r2SCAN+rVV10 run on polar Pca2₁ ZrO₂ with cation-site Al and anion-site Cl fractions of 6.25% and 3.12% respectively, unstressed, disorder represented by a single Zr₃₀Al₂O₆₂Cl₂ quasirandom cell finished: average dynamical charge of Al, Born (transverse) = 3.32 e, average dynamical charge of Zr, Born (transverse) = 5.35 e, average dynamical charge of O, Born (transverse) = -2.66 e, average dynamical charge of Cl, Born (transverse) = -1.14 e